formula, symmetry, theory, result
LaTaF8, Cccm, r2SCAN, density 4.33 g/cm³; energy above competing phases 45 meV/atom; cohesive energy 5.73 eV/atom
CsPb2I5, I4/mcm, PBE, density 5.51 g/cm³; cohesive energy 2.52 eV/atom